Simulation summary

HSE06 on r²SCAN geometries gives an In atom (bonded to 5 O at 2.05 to 2.22 Å) in a-InGaZnO4 (cooling rate 270 K/ps) (defect-free, quenched sample 8) (remark: such values missed their lab check, which had only other elements; a learned potential made the glass) a quadrupole coupling C_Q of ¹¹⁵In of 284 MHz.